{"formula": "aqueous cleavage of the Si-Si bond of Si(OH)-Si at a corner of a ten-atom cage cut from silicon and capped with H, as on a (111) face (a cluster model of silicon) by water", "case": "3 further explicit waters, in pure water, associative path", "xc": "r²SCAN-D4/SMD//B3LYP-D4", "remark": "this method missed its lab check; the change with temperature is unreliable", "log10 of the pseudo-first-order Eyring rate constant per bond in s⁻¹ at 80 °C in pure water": -2.9, "log10 of the pseudo-first-order Eyring rate constant per bond in s⁻¹ at 160 °C in pure water": -1.6}
{"formula": "removal of one fluorine atom from an isolated TiH2F2 molecule to leave TiH2F", "xc": "ωB97M-V//ωB97X-D3(BJ)", "remark": "not checked against measurements; an electronic state is unsure", "BDE at 0 K [eV]": 5.98}
{"formula": "clean Ru(0001)", "case": "reaction RuO4 → RuO3* + O* at a full inhibitor layer of ethanol (bound by EtOH → C2H5O* + ½ H2; 5.7 per nm²), less one molecule per cell,, 1.57 nm² cell, gas at 10 Pa", "xc": "transition-state theory on r²SCAN+rVV10", "remark": "not checked against measurements; an unconfirmed saddle; other bonds change too; the inhibitors move aside, over an unknown barrier; with estimated vibrations", "lg(k_rev/s⁻¹), T = 250 °C": 8.9, "log10 of the reaction probability per surface collision at 250 °C": 0.0}
{"formula": "GaCl2(H2O)-AsH2 + Br2 reaction in water (Ga–As bond oxidation, cluster model of GaAs)", "case": "3 further explicit waters, etchant at 1 mol/L, multistep oxidation", "xc": "ωB97M-V/SMD//B3LYP-D4", "remark": "this method missed its lab check; includes the metal's uptake of water; the metal may hold too few waters", "Gibbs energy of the fourth transition state relative to the separated reactants (Ga-Br forms and As-Br breaks, 25 °C) [kJ/mol]": -112.3, "Gibbs energy of the fourth intermediate relative to the separated reactants (with the bond whole and a new group other than water on the metal after the oxidant has split, 25 °C) [kJ/mol]": -119.9, "Gibbs energy of the fifth intermediate relative to the separated reactants (with the bond whole and a new group other than water on the metal after the oxidant has split, 25 °C) [kJ/mol]": -144.1, "Gibbs energy of the sixth transition state relative to the separated reactants (As-Br forms and H transfer, 25 °C) [kJ/mol]": -119.0, "Gibbs energy of the sixth intermediate relative to the separated reactants (with the bond whole and a new group other than water on the metal after the oxidant has split, 25 °C) [kJ/mol]": -147.7, "Gibbs energy of the seventh transition state relative to the separated reactants (Ga-As breaks, 25 °C) [kJ/mol]": -130.5}